the gas-phase reaction SnMe3(nPr) → SnHMe3 + propene by transition-state theory on ωB97M-V//PBE0-D3(BJ) (remark: not checked against measurements) -> log10 of the high-pressure rate constant in s⁻¹ (200 °C) -21.7, log10 of the high-pressure rate constant in s⁻¹ (300 °C) -15.5, log10 of the high-pressure rate constant in s⁻¹ (400 °C) -11.2
amorphous InGaZnO4 of low density (5.53 g/cm³), O atom (bonded to 2 In and 1 Ga; 3.21 Å from the defect) at an O vacancy (charge +2; the missing O was bonded to 2 In and 1 Ga; nearest metals In at 2.4 Å, In at 2.5 Å, Ga at 2.9 Å, Ga at 3.0 Å and Zn at 3.1 Å) by DFT-r2SCAN (remark: not checked against measurements; a learned potential made the glass; without the cell's charged background, about 0.2 eV higher per unit of positive charge; with the core hole its sign may differ) -> initial-state O 1s binding-energy shift (relative to its element's mean in the defect-free film) 0.03 eV, initial-state O 1s binding-energy shift (relative to the same atom without the defect) 0.41 eV
gaseous Ga(CF3)2, name: bis(trifluoromethyl)gallium by binary-encounter-Bethe (BEB) theory on Hartree-Fock orbitals with an ωB97M-V threshold (remark: not checked against measurements) -> total electron-impact ionization cross section at 70 eV 9.95 Å², total electron-impact ionization cross section at 100 eV 10.8 Å², total electron-impact ionization cross section at 200 eV 10.2 Å², total electron-impact ionization cross section at 500 eV 6.96 Å², total electron-impact ionization cross section at 1000 eV 4.53 Å²
dried amorphous SiO2, with strained, exposed Si and 1.4 free OH per nm², reaction [C6H5N]H* + MoO2Cl2 → [C6H5N]MoO2Cl* + HCl at a full inhibitor layer of aniline (bound by aniline → C6H6N* + H*; 1.4 per nm²), 1.45 nm² cell, gas at 10 Pa by transition-state theory on rev-vdW-DF2//r²SCAN+rVV10 (remark: not checked against measurements; one patch of a glass that a learned potential made; the slab has a lower form; with estimated vibrations) -> Arrhenius activation energy of the reaction from the adsorbed state (400 °C) 1.14 eV, log10 of the rate constant of the reaction from the adsorbed state in s⁻¹ (400 °C) 4.7, log10 of the reverse rate constant in s⁻¹ (400 °C) 9.3, log10 of the reaction probability per collision (400 °C) -9.9